compound, space group, case, theory, result
Ca3ZnO4, P4/mmm, electrons, r²SCAN with spin–orbit coupling, Seebeck coefficient at 600 K (doping 1e+18 per cm³) -471 μV/K; Seebeck coefficient at 600 K (doping 1e+19 per cm³) -277 μV/K; Seebeck coefficient at 600 K (doping 1e+20 per cm³) -110 μV/K
InSiS3, P-31m, at 300 K, r²SCAN+rVV10, lattice thermal conductivity 5.3 W/(m K); isotopically pure lattice thermal conductivity 5.3 W/(m K); lattice thermal conductivity in 100 nm grains 2.8 W/(m K); lattice thermal diffusivity 3.2 mm²/s; isochoric heat capacity 1.64 MJ/(m³ K); heat capacity weighted anharmonic linewidth percent of frequency 1.9
Ba6AsP3, R3, -, r2SCAN, refractive indices for light polarised (across c) 2.522; refractive indices for light polarised (along c) 2.690
inverse spinel Ga2MgO4, Imma, n-type conduction, r²SCAN with spin–orbit coupling, highest power factor over relaxation time (300 K) 2.2 ×10¹⁰ W/(m K² s); highest power factor over relaxation time (600 K) 6.1 ×10¹⁰ W/(m K² s); highest power factor over relaxation time (900 K) 11 ×10¹⁰ W/(m K² s)